Computed values

| Compound | System | Method | Remark | Result |
|---|---|---|---|---|
| the aqueous cleavage of the Si-O bond of Si(CH3)(OH)2-OSiH3 (a cluster model of a low-k organosilicate) by water (helped by F⁻) | 3 further explicit waters, etchant at 1 mol/L, associative path | ωB97M-V/SMD//B3LYP-D4 | this method missed its lab check; no saddle was found, so a constrained structure stands in for it | relative electronic energy of TS1 (Si–O formation and H transfer, separated reactants set to zero) 16.5 kJ/mol |
| the aqueous oxidation of the Ge-Ge bond of GeH(OH)2-GeH3 (a cluster model of germanium) by ClO⁻ | 3 further explicit waters, etchant at 1 mol/L, multistep oxidation | ωB97M-V/SMD//B3LYP-D4 | this method missed its lab check; no saddle was found, so a constrained structure stands in for it | electronic energy of the first transition state (Ge-O bond formation) relative to the separated reactants -34.3 kJ/mol |
| Ge–O bond cleavage in Ge(OH)F2-OGe(OH)3 (a cluster model of GeO2) by HF2⁻ in aqueous solution | 3 added explicit waters, c(etchant) = 1 mol/L, along the associative path | ωB97M-V/SMD//B3LYP-D4 | this method missed its lab check; no saddle was found, so a constrained structure stands in for it | electronic energy of the first transition state (Ge-O bond formation) relative to the separated reactants -69.4 kJ/mol |
| reaction of HCl with VO(OH)2–OVO(OH)2 (model compound for V2O5) that cleaves the V–O linkage in aqueous solution | 3 additional explicit water molecules, 1 M preassociated etchant, incoming ligand binds to the metal first | ωB97M-V/SMD//B3LYP-D4 | this method missed its lab check; includes the metal's uptake of water; the metal may hold too few waters; forms with a further bridge, which can be much lower, were left out | electronic energy of the first transition state (V-Cl bond formation) relative to the separated reactants -22.8 kJ/mol; electronic energy of the first intermediate (bond intact, new non-water ligand on the metal) relative to the separated reactants -65.4 kJ/mol; electronic energy of the second transition state (hydrogen transfer) with respect to the isolated reactants -32.1 kJ/mol; electronic energy of the second reaction intermediate referenced to the free reactants (before bond cleavage, metal bearing a new non-water ligand) -48.5 kJ/mol; electronic energy of TS3 (V-O bond cleavage) relative to the separated reactants -20.2 kJ/mol |
| the aqueous oxidation of the Ge-Si bond of Ge(SiH3)(OH)F-SiH3 (a cluster model of SiGe) by HO2⁻ | 3 further explicit waters, etchant at 1 mol/L, multistep oxidation | ωB97M-V/SMD//B3LYP-D4 | this method missed its lab check; no saddle was found, so a constrained structure stands in for it | electronic energy of the first transition state (Si-O bond formation) relative to the separated reactants -45.2 kJ/mol; electronic energy of the second transition state (Ge–Si bond breaking) with respect to the isolated reactants -60.5 kJ/mol |
| the aqueous cleavage of the In-As bond of In(OH)2(H2O)-AsH2 (a cluster model of InAs) by OH⁻ | 2 further explicit waters, etchant at 1 mol/L, hydrolysis | ωB97M-V/SMD//B3LYP-D4 | this method missed its lab check; no saddle was found, so a constrained structure stands in for it; includes the metal's uptake of water; the metal may hold too few waters | electronic energy of TS1 relative to separated reactants, In–O forming and In–As breaking 2.7 kJ/mol |
| aqueous reaction in which F⁻ breaks the Ge-Ge bond of the Ge model cluster GeH2(GeH3)-GeH3 | 4 additional explicit water molecules, 1 M etchant, direct pathway without adduct formation | ωB97M-V/SMD//B3LYP-D4 | this method missed its lab check; no saddle was found, so a constrained structure stands in for it | electronic energy of the first transition state relative to the separated reactants (Ge-F forms and Ge-Ge breaks) 89.5 kJ/mol; electronic energy of the second transition state (formation of the Ge–O bond) with respect to the isolated reactants 86.8 kJ/mol |